crystal	space group	method	volume [Å³/atom]
FeNbTe5	P21/m	r2SCAN+rVV10	27.2